Computed values

In the lab, CV2 (phase not stated) shows a formation enthalpy of -147.28 kJ/mol, or -0.50881 eV/atom (298 K). When trigonal CV2 [P-3m1] is calculated with DFT (PBE), the formation energy is -0.52 eV/atom.
We ran PET-MAD-S 1.6 (machine-learned potential) on tetragonal Zr2Ge2PF [P4mm] and found that its formation energy is -1.26 eV/atom.
When NaLiNb2O6 [R3] is calculated with DFT (LDA), the formation energy is -2.91 eV/atom.
When orthorhombic Ba3SrSi8 [Cmmm] is calculated with DFT (PBEsol), the formation energy is -0.38 eV/atom.